Simulation summary

Q: What does HSE give for B4 zinc oxide (temperature: 300)?
A: The lattice thermal conductivity in its best direction at 300 K by the Boltzmann equation in HSE06 is 58.54 W/(m K), the mean lattice thermal conductivity with one isotope of each element at 300 K by the Boltzmann equation in HSE06 is 62.91 W/(m K), the share of the heat-carrying phonons' scattering that is by four-phonon collisions at 300 K by the Boltzmann equation in HSE06 is 11.9 %, the free path beyond which half of the heat is carried at 300 K by the Boltzmann equation in HSE06 is 190.4 nm, the lattice thermal conductivity along a at 300 K by the Boltzmann equation in HSE06 is 55.81 W/(m K) and the lattice thermal conductivity along b at 300 K by the Boltzmann equation in HSE06 is 55.81 W/(m K).
Experiment gives it a thermal conductivity of 60 W/(m K) (wurtzite, in the basal plane).

Q: What does HSE give for cristobalite-type BAsO4 [I-4] (temperature: 300)?
A: The lattice thermal conductivity in its best direction at 300 K by the Boltzmann equation in HSE06 is 45.87 W/(m K), the mean lattice thermal conductivity with one isotope of each element at 300 K by the Boltzmann equation in HSE06 is 42.58 W/(m K), the share of the heat-carrying phonons' scattering that is by four-phonon collisions at 300 K by the Boltzmann equation in HSE06 is 12.8 %, the free path beyond which half of the heat is carried at 300 K by the Boltzmann equation in HSE06 is 81.1 nm, the lattice thermal conductivity along a at 300 K by the Boltzmann equation in HSE06 is 45.87 W/(m K) and the lattice thermal conductivity along b at 300 K by the Boltzmann equation in HSE06 is 45.87 W/(m K).

Task: estimate the HSE result for gallium arsenate [I41md] (temperature: 300).
Answer: lattice thermal conductivity in its best direction at 300 K by the Boltzmann equation in HSE06 19.03 W/(m K), mean lattice thermal conductivity with one isotope of each element at 300 K by the Boltzmann equation in HSE06 13.70 W/(m K), share of the heat-carrying phonons' scattering that is by four-phonon collisions at 300 K by the Boltzmann equation in HSE06 6.7 %, free path beyond which half of the heat is carried at 300 K by the Boltzmann equation in HSE06 28.6 nm, lattice thermal conductivity along a at 300 K by the Boltzmann equation in HSE06 10.93 W/(m K) and lattice thermal conductivity along b at 300 K by the Boltzmann equation in HSE06 10.93 W/(m K)

Q: What does HSE give for LiVRuGe [F-43m] (temperature: 300)?
A: The lattice thermal conductivity in its best direction at 300 K by the Boltzmann equation in HSE06 is 27.10 W/(m K), the mean lattice thermal conductivity with one isotope of each element at 300 K by the Boltzmann equation in HSE06 is 30.37 W/(m K), the share of the heat-carrying phonons' scattering that is by four-phonon collisions at 300 K by the Boltzmann equation in HSE06 is 4.9 %, the free path beyond which half of the heat is carried at 300 K by the Boltzmann equation in HSE06 is 55.9 nm, the lattice thermal conductivity along a at 300 K by the Boltzmann equation in HSE06 is 27.10 W/(m K) and the lattice thermal conductivity along b at 300 K by the Boltzmann equation in HSE06 is 27.10 W/(m K).

Task: estimate the HSE result for YCuO2 [P-6m2] (temperature: 300).
Answer: lattice thermal conductivity in its best direction at 300 K by the Boltzmann equation in HSE06 18.64 W/(m K), mean lattice thermal conductivity with one isotope of each element at 300 K by the Boltzmann equation in HSE06 12.89 W/(m K), share of the heat-carrying phonons' scattering that is by four-phonon collisions at 300 K by the Boltzmann equation in HSE06 10.3 %, free path beyond which half of the heat is carried at 300 K by the Boltzmann equation in HSE06 58.3 nm, lattice thermal conductivity along a at 300 K by the Boltzmann equation in HSE06 9.87 W/(m K) and lattice thermal conductivity along b at 300 K by the Boltzmann equation in HSE06 9.87 W/(m K)

Q: What does HSE give for LaAl3(BO3)4 [R32] (temperature: 300, grain: 20)?
A: The lattice thermal conductivity in its best direction at 300 K by the Boltzmann equation in HSE06 is 9.08 W/(m K), the mean lattice thermal conductivity with one isotope of each element at 300 K by the Boltzmann equation in HSE06 is 8.69 W/(m K), the share of the heat-carrying phonons' scattering that is by four-phonon collisions at 300 K by the Boltzmann equation in HSE06 is 9.0 %, the free path beyond which half of the heat is carried at 300 K by the Boltzmann equation in HSE06 is 20.6 nm, the lattice thermal conductivity along a at 300 K by the Boltzmann equation in HSE06 is 9.08 W/(m K) and the lattice thermal conductivity along b at 300 K by the Boltzmann equation in HSE06 is 9.08 W/(m K).

Q: What does HSE give for BeB2S4 [Pc]?
A: The lattice thermal conductivity in its best direction at 300 K by the Boltzmann equation in HSE06 is 59.22 W/(m K).

Task: estimate the HSE result for aluminum titanate [Pnma] (temperature: 300).
Answer: lattice thermal conductivity in its best direction at 300 K by the Boltzmann equation in HSE06 19.26 W/(m K), mean lattice thermal conductivity with one isotope of each element at 300 K by the Boltzmann equation in HSE06 12.18 W/(m K), share of the heat-carrying phonons' scattering that is by four-phonon collisions at 300 K by the Boltzmann equation in HSE06 5.0 %, free path beyond which half of the heat is carried at 300 K by the Boltzmann equation in HSE06 37.6 nm, lattice thermal conductivity along a at 300 K by the Boltzmann equation in HSE06 9.54 W/(m K) and lattice thermal conductivity along b at 300 K by the Boltzmann equation in HSE06 19.26 W/(m K)
When Al2TiO5 (Cmcm) is measured, the thermal conductivity is 2 W/(m K).

Q: What does HSE give for Cs2Hf6O13 [C2/m] (temperature: 300)?
A: The lattice thermal conductivity in its best direction at 300 K by the Boltzmann equation in HSE06 is 6.78 W/(m K), the mean lattice thermal conductivity with one isotope of each element at 300 K by the Boltzmann equation in HSE06 is 4.59 W/(m K), the share of the heat-carrying phonons' scattering that is by four-phonon collisions at 300 K by the Boltzmann equation in HSE06 is 6.0 %, the free path beyond which half of the heat is carried at 300 K by the Boltzmann equation in HSE06 is 26.3 nm, the lattice thermal conductivity along a at 300 K by the Boltzmann equation in HSE06 is 2.70 W/(m K) and the lattice thermal conductivity along b at 300 K by the Boltzmann equation in HSE06 is 6.78 W/(m K).

Task: estimate the HSE result for ScAl(BO3)2 [R-3] (temperature: 300, grain: 20).
Answer: lattice thermal conductivity in its best direction at 300 K by the Boltzmann equation in HSE06 21.84 W/(m K), mean lattice thermal conductivity with one isotope of each element at 300 K by the Boltzmann equation in HSE06 21.06 W/(m K), share of the heat-carrying phonons' scattering that is by four-phonon collisions at 300 K by the Boltzmann equation in HSE06 3.0 %, free path beyond which half of the heat is carried at 300 K by the Boltzmann equation in HSE06 39.7 nm, lattice thermal conductivity along a at 300 K by the Boltzmann equation in HSE06 21.84 W/(m K) and lattice thermal conductivity along b at 300 K by the Boltzmann equation in HSE06 21.84 W/(m K)

Q: What does HSE give for TlLaS2 [R-3m] (temperature: 300)?
A: The lattice thermal conductivity in its best direction at 300 K by the Boltzmann equation in HSE06 is 1.43 W/(m K), the mean lattice thermal conductivity with one isotope of each element at 300 K by the Boltzmann equation in HSE06 is 1.14 W/(m K), the share of the heat-carrying phonons' scattering that is by four-phonon collisions at 300 K by the Boltzmann equation in HSE06 is 27.0 %, the free path beyond which half of the heat is carried at 300 K by the Boltzmann equation in HSE06 is 5.5 nm, the lattice thermal conductivity along a at 300 K by the Boltzmann equation in HSE06 is 1.43 W/(m K) and the lattice thermal conductivity along b at 300 K by the Boltzmann equation in HSE06 is 1.43 W/(m K).

Q: What does HSE give for ZnBeTe2 [P-4m2] (temperature: 300)?
A: The lattice thermal conductivity in its best direction at 300 K by the Boltzmann equation in HSE06 is 16.31 W/(m K), the mean lattice thermal conductivity with one isotope of each element at 300 K by the Boltzmann equation in HSE06 is 15.27 W/(m K), the share of the heat-carrying phonons' scattering that is by four-phonon collisions at 300 K by the Boltzmann equation in HSE06 is 13.4 %, the free path beyond which half of the heat is carried at 300 K by the Boltzmann equation in HSE06 is 95.8 nm, the lattice thermal conductivity along a at 300 K by the Boltzmann equation in HSE06 is 16.31 W/(m K) and the lattice thermal conductivity along b at 300 K by the Boltzmann equation in HSE06 is 16.31 W/(m K).

Task: estimate the HSE result for tristrontium tungstate [P21/c] (temperature: 300).
Answer: lattice thermal conductivity in its best direction at 300 K by the Boltzmann equation in HSE06 1.79 W/(m K), mean lattice thermal conductivity with one isotope of each element at 300 K by the Boltzmann equation in HSE06 1.66 W/(m K), share of the heat-carrying phonons' scattering that is by four-phonon collisions at 300 K by the Boltzmann equation in HSE06 19.0 %, free path beyond which half of the heat is carried at 300 K by the Boltzmann equation in HSE06 11.7 nm, lattice thermal conductivity along a at 300 K by the Boltzmann equation in HSE06 1.59 W/(m K) and lattice thermal conductivity along b at 300 K by the Boltzmann equation in HSE06 1.62 W/(m K)

Q: What does HSE give for AgCuIn2S4 [I-4]?
A: The lattice thermal conductivity in its best direction at 300 K by the Boltzmann equation in HSE06 is 3.29 W/(m K).

Q: What does HSE give for PtSnS [Pca21] (temperature: 300)?
A: The lattice thermal conductivity in its best direction at 300 K by the Boltzmann equation in HSE06 is 19.06 W/(m K), the mean lattice thermal conductivity with one isotope of each element at 300 K by the Boltzmann equation in HSE06 is 17.77 W/(m K), the share of the heat-carrying phonons' scattering that is by four-phonon collisions at 300 K by the Boltzmann equation in HSE06 is 4.7 %, the free path beyond which half of the heat is carried at 300 K by the Boltzmann equation in HSE06 is 141.7 nm, the lattice thermal conductivity along a at 300 K by the Boltzmann equation in HSE06 is 16.92 W/(m K) and the lattice thermal conductivity along b at 300 K by the Boltzmann equation in HSE06 is 14.83 W/(m K).

Q: What does HSE give for NiTaO4 [I41md] (temperature: 300) (remark: without scattering by spins)?
A: The lattice thermal conductivity in its best direction at 300 K by the Boltzmann equation in HSE06 is 13.20 W/(m K), the mean lattice thermal conductivity with one isotope of each element at 300 K by the Boltzmann equation in HSE06 is 10.75 W/(m K), the lattice thermal conductivity along a at 300 K by the Boltzmann equation in HSE06 is 9.44 W/(m K), the lattice thermal conductivity along b at 300 K by the Boltzmann equation in HSE06 is 9.44 W/(m K) and the lattice thermal conductivity along c at 300 K by the Boltzmann equation in HSE06 is 13.20 W/(m K).

Task: estimate the HSE result for Gd7ScMo6O30 [R-3] (temperature: 300) (remark: without scattering by spins).
Answer: lattice thermal conductivity in its best direction at 300 K by the Boltzmann equation in HSE06 1.51 W/(m K), mean lattice thermal conductivity with one isotope of each element at 300 K by the Boltzmann equation in HSE06 1.43 W/(m K), lattice thermal conductivity along a at 300 K by the Boltzmann equation in HSE06 1.38 W/(m K), lattice thermal conductivity along b at 300 K by the Boltzmann equation in HSE06 1.38 W/(m K) and lattice thermal conductivity along c at 300 K by the Boltzmann equation in HSE06 1.51 W/(m K)

Task: estimate the HSE result for Li2CuTaTe4 [P-42m] (temperature: 300).
Answer: lattice thermal conductivity in its best direction at 300 K by the Boltzmann equation in HSE06 4.77 W/(m K), mean lattice thermal conductivity with one isotope of each element at 300 K by the Boltzmann equation in HSE06 2.95 W/(m K), share of the heat-carrying phonons' scattering that is by four-phonon collisions in HSE06 at 300 K 36 %, free path beyond which half of the heat is carried at 300 K by the Boltzmann equation in HSE06 91.8 nm, lattice thermal conductivity along a at 300 K by the Boltzmann equation in HSE06 1.98 W/(m K) and lattice thermal conductivity along b at 300 K by the Boltzmann equation in HSE06 1.98 W/(m K)

Task: estimate the HSE result for SnGeSi2 [I-42d] (temperature: 300).
Answer: lattice thermal conductivity in its best direction at 300 K by the Boltzmann equation in HSE06 59.05 W/(m K), mean lattice thermal conductivity with one isotope of each element at 300 K by the Boltzmann equation in HSE06 72.97 W/(m K), share of the heat-carrying phonons' scattering that is by four-phonon collisions at 300 K by the Boltzmann equation in HSE06 9.7 %, free path beyond which half of the heat is carried at 300 K by the Boltzmann equation in HSE06 702.6 nm, lattice thermal conductivity along a at 300 K by the Boltzmann equation in HSE06 59.05 W/(m K) and lattice thermal conductivity along b at 300 K by the Boltzmann equation in HSE06 59.05 W/(m K)

Q: What does HSE give for cobalt antimony sulfide [Pbca]?
A: The lattice thermal conductivity in its best direction at 300 K by the Boltzmann equation in HSE06 is 23.41 W/(m K).

Q: What does HSE give for Sr3Nb3Mo4S14F3 [P-6] (temperature: 300)?
A: The lattice thermal conductivity in its best direction at 300 K by the Boltzmann equation in HSE06 is 3.64 W/(m K), the mean lattice thermal conductivity with one isotope of each element at 300 K by the Boltzmann equation in HSE06 is 2.63 W/(m K), the share of the heat-carrying phonons' scattering that is by four-phonon collisions at 300 K by the Boltzmann equation in HSE06 is 18.7 %, the free path beyond which half of the heat is carried at 300 K by the Boltzmann equation in HSE06 is 10.2 nm, the lattice thermal conductivity along a at 300 K by the Boltzmann equation in HSE06 is 3.64 W/(m K) and the lattice thermal conductivity along b at 300 K by the Boltzmann equation in HSE06 is 3.64 W/(m K).

Q: What does HSE give for ZnBe4Te5 [I-4m2] (temperature: 300)?
A: The lattice thermal conductivity in its best direction at 300 K by the Boltzmann equation in HSE06 is 31.28 W/(m K), the mean lattice thermal conductivity with one isotope of each element at 300 K by the Boltzmann equation in HSE06 is 31.65 W/(m K), the share of the heat-carrying phonons' scattering that is by four-phonon collisions at 300 K by the Boltzmann equation in HSE06 is 9.0 %, the free path beyond which half of the heat is carried at 300 K by the Boltzmann equation in HSE06 is 108.2 nm, the lattice thermal conductivity along a at 300 K by the Boltzmann equation in HSE06 is 31.28 W/(m K) and the lattice thermal conductivity along b at 300 K by the Boltzmann equation in HSE06 is 31.28 W/(m K).

Task: estimate the HSE result for Ba3LaLu2ScO9 [I4mm].
Answer: lattice thermal conductivity in its best direction at 300 K by the Boltzmann equation in HSE06 2.48 W/(m K)

Task: estimate the HSE result for wurtzite GaN [P63mc] (temperature: 300).
Answer: lattice thermal conductivity in its best direction at 300 K by the Boltzmann equation in HSE06 236.66 W/(m K), mean lattice thermal conductivity with one isotope of each element at 300 K by the Boltzmann equation in HSE06 318.69 W/(m K), share of the heat-carrying phonons' scattering that is by four-phonon collisions at 300 K by the Boltzmann equation in HSE06 5.5 %, free path beyond which half of the heat is carried at 300 K by the Boltzmann equation in HSE06 353.7 nm, lattice thermal conductivity along a at 300 K by the Boltzmann equation in HSE06 236.66 W/(m K) and lattice thermal conductivity along b at 300 K by the Boltzmann equation in HSE06 236.66 W/(m K)
Experiment gives it a thermal conductivity of 2 W/(cm K) (single crystal, 1e+18 carriers per cm³, in the basal plane, 298 K, n-type, laser flash).